## cubic diindium trioxide, defect pair of substitutional magnesium on the indium site and substitutional tungsten on the indium site, charge +2, on the In site with 6 O at 2.18 Å and the In site with 6 O at 2.13 to 2.23 Å, atom: Mg with 6 O at 2.04 to 2.51 Å, part of the defect
r2SCAN results
QTAIM atomic charge of Mg in the ground state: 1.70 e

## amorphous Y<sub>2</sub>O<sub>3</sub> with one added Mg atom, charge: +2, configurational average over supercells
r2SCAN results
remark: a learned potential made the glass
atoms-in-molecules charge of Mg at the migration TS: 1.73 e
total spin moment at the transition state (TS) of the hop: 0.0 Bohr magnetons
d<sub>NN</sub>(Mg) at the migration transition state: 1.95 Å
glass strain energy at the top of the migration barrier: 5.63 eV

## magnesium monoxide (MgO), substitutional platinum on the magnesium site, q = -2
r2SCAN results
mean QTAIM charge q(Mg) of 2 atoms 3.2 Å from the centre of the defect: 1.66 e
mean QTAIM charge q(Mg) of 2 atoms 4.4 Å from the centre of the defect: 1.66 e